Calculated properties

Formula  System  Method  Remark  EB(Ga 2p3/2) (adsorbate-free surface E_vac = 0, calibrated to one experimental line) [eV]
GaAs(110) (clean surface)  surface Ga atom (bonded to 3 As, and to F of the adsorbate; 0.3 Å below the adsorbate-free surface's top heavy atom) beside the adsorbed product of the step WF6 → WF5* + F*, coverage 0.74 per nm²  r2SCAN ΔSCF on r2SCAN+rVV10 geometries  its lab check passed, but had no case like this; its calibration, in a metal, may not carry over; the product may have lower forms; less sure, as electrons probably drifted into a level that the hole pulls down  1121.80
GaN(10-10) (clean surface)  surface Ga atom (bonded to 3 N, and to W of the adsorbate; level with the adsorbate-free surface's top heavy atom) beside intact adsorbed W(CO)6, coverage 1.01 per nm²  r2SCAN ΔSCF on r2SCAN+rVV10 geometries  its lab check passed, but had no case like this; its calibration, in a metal, may not carry over; at best metastable, as a reacted form is lower  1122.52